Calculated properties

compound; space group; method; result
As2Ga2InSb; P3m1; r²SCANh; theoretical band-gap energy 0.23 eV
Al4MoTi; Amm2; DFT-PBEsol; enthalpy of formation -0.30 eV atom⁻¹